Simulation summary

DFT-r2SCAN predicts that Co diffusion along the Σ11 (113)[1-10] symmetric tilt grain boundary in fcc Ir (remark: this method missed its lab check) has a Co_Ir–V_Ir pair migration barrier along [1$\bar{1}$0] of 1.32 eV and a Co_Ir–V_Ir pair migration barrier along [33$\bar{2}$] of 2.44 eV.